Task: estimate the r2SCAN+rVV10 result for CsReH2Br8 in C2/m.
Answer: DOS at the Fermi level 0.27 per eV per atom

Task: estimate the r2SCAN result for Y6S5 in C2/m.
Answer: DOS at the Fermi level 0.43 per eV per atom

Task: estimate the r2SCAN+rVV10 result for AuSn3Te4 in R3m.
Answer: DOS at the Fermi level 0.37 per eV per atom

Q: What does r2SCAN give for V2Fe3Ru3 in R3m?
A: The DOS at the Fermi level is 0.22 per eV per atom.